When Ti2Zn3Ga in Pmm2 is calculated with GGA-PBEsol, the theoretical band gap Eg is 0.00 eV.

We ran HSE on TiMnCu2S2Se2 in Fmm2, #42 (remark: not the ground state) and found that its theoretical band gap Eg is 1.57 eV.